Computed values

Ag(111) surface carrying 4.6 adsorbed nitrogen atoms per nm², with no termination before adsorption, surface area of 0.86 nm² per cell by r²SCAN+rVV10 (remark: a rebuilt layer, which a real surface needn't reach) -> mean Bader charge before modification of surface Ag bonded to 1 N of the added atoms 0.00 e, mean atoms-in-molecules (AIM) Bader charge after the modification for surface Ag having 1 added N in its coordination shell 0.16 e, mean d(Ag–Ag) of intact back bonds, pre-modification, surface Ag receiving 1 added N 2.880 Å, post-modification average Ag–Ag back-bond distance (unbroken bonds) at surface Ag sites with 1 added N 2.926 Å
SiH3N(CH3)2 adsorbate on Si-terminated Mo3Si(110) bearing 7.4 Br atoms nm⁻², in-plane cell area 1.35 nm² by r²SCAN+rVV10//rev-vdW-DF2 (remark: a rough estimate, and no saddle; the path's top lies elsewhere) -> penetration barrier through the adlayer, relative to the gas-phase molecule 0.63 eV